Computed values

Sr4SbBr5 in Immm
functional: r2SCAN+rVV10
net moment: 0.00 μB/atom

Be3ZnPo4 in R3m
functional: r2SCAN
energy of formation: -0.16 eV/atom